Calculated properties

Compound; Space group; Functional; Theoretical maximum bandgap in the neighbourhood of the Fermi energy [eV]; Theoretical HOMO-LUMO gap [eV]
tetragonal Na5CuO2Te; P4/mmm, no. 123; DD-RSH-CAM; 3.743; 3.743